First-principles data

Compound & Symmetry & Method & Result \\
\hline
Ga$_2$Hf$_2$Rh & P4/mbm & r2SCAN meta-GGA & N_5d(E$_F$) of Hf in states/(eV·Hf atom) 0.62; N_4d(E$_F$) of Rh in states/(eV·Rh atom) 0.41; N_4s(E$_F$) of Ga in states/(eV·Ga atom) 0.015; N_4p(E$_F$) of Ga in states/(eV·Ga atom) 0.14 \\
AuMg$_2$Pd & Fm-3m & r2SCAN meta-GGA & free-carrier plasma frequency 8.21 eV; v$_F$,rms 11.9 ×10⁵ m/s; product of electrical resistivity ρ and carrier mean free path λ 8.82 ×10⁻¹⁶ Ω m² \\